According to r2SCAN, the bcc Mo Σ13 (510)[001] symmetric tilt grain boundary containing Hf (substituting for Mo 1.3 Å from the boundary plane, one solute atom per 0.76 nm²) (remark: this method missed its lab check) has a segregation energy ΔE_seg from a bulk Mo substitutional site (negative if bound) of 0.24 eV.